First-principles data

Task: estimate the SevenNet-0 (machine-learned potential) result for PtPbBiO6 (P312) (+2.4% equibiaxial strain in (0001)) (remark: without LO-TO splitting).
Answer: ω_max(Γ) 505 cm-1

Q: What does r2SCAN+rVV10+SOC give for Nb2Ti2C3 (R3m) (fixed Nb2V2C3 cell)?
A: The electronic density of states near the Fermi level (within about 0.2 eV) is 0.406 states/eV per atom.

Q: What does MACE-MPA-0 (machine-learned potential) give for KBiO2 (C2/c)?
A: The E_form is -1.53 eV atom⁻¹.

Q: What does r²SCAN give for RuIr (P-6m2)?
A: The length of lattice vector a is 2.722 Å, the unit-cell parameter c is 4.316 Å, the density is 17.58 g/cm^3 and the avg. NN distance r_NN is 2.670 Å.

Q: What does HSE06 give for RhPt2Zn (Cmmm) (-3% biaxial strain in the (001) plane)?
A: The cell volume per atom is 13.9 Å^3/atom.

Q: What does GAM give for Ni2AgAl3 (Cmmm)?
A: The cell volume per atom is 13.6 Å^3/atom.

Q: What does r²SCAN give for SrIn2O4 (Ama2)?
A: The lowest ω_opt(Γ) (< 0 if imaginary) is -64.08 cm-1, the one-third of the trace of the high-frequency dielectric tensor is 3.616 and the isotropically averaged refractive index n(λ → ∞) is 1.902.

Task: estimate the GAM result for WSe3 (Im-3) (-3% equibiaxial strain in (001)) (remark: without LO-TO splitting).
Answer: ω_max(Γ) 265 cm-1